Crystal	Theory	Remark	Upper bound on log₁₀(k∞/k_coll) at 100 °C	Upper bound on log₁₀(k∞/k_coll) at 200 °C	Upper bound on log₁₀(k∞/k_coll) at 300 °C	Upper bound on log₁₀(k∞/k_coll) at 400 °C
the gas-phase ligand exchange HfH2(CH3O)2 + BH3 → HfH3(CH3O) + BH2OCH3	collision-limit rate theory on ωB97M-V//ωB97X-D3(BJ)	not checked against measurements; no saddle was found, and the real rate may be far lower; the pair may be trapped as a complex	-7.1	-5.6	-4.7	-4.0
gas-phase reaction Al(CH3)2Cl + CH3SH → Al(CH3S)(CH3)2 + HCl	collision-limit rate theory on ωB97M-V//ωB97X-D3(BJ)	this method missed its lab check on rates; no saddle was found, and the real rate may be far lower	-9.7	-7.9	-6.7	-5.9